Computed values

According to PBEsol ΔSCF on r2SCAN+rVV10 geometries, a surface Cu atom (bonded to 8 Cu, and to C and In of the adsorbate; 0.2 Å above the adsorbate-free surface's top heavy atom; one of 2 alike) beside reacted InMe3 (split into CH3In (on Cu) and 2 × CH3 (on Cu)) on bare Cu(100) slab (adsorbed at an areal density of 0.99/nm²) (remark: its lab check passed, but had no case like this; other products may be lower) has an E_B(Cu 2p3/2) (E_F = 0, calibrated to one experimental line) of 932.78 eV and a copper 2p3/2 core-electron binding energy shift (ΔCEBE) from the same level in the substrate of -0.03 eV.